Calculations on CoO₃Rb₂(110) surface (Cmce, #64) (7.8 Å film) with r2SCAN (remark: not the ground state; doubtful: the cells may be in different spin or electronic states, so their differences needn't come from the stated change) yield an E_vac − E_VBM of 3.50 eV.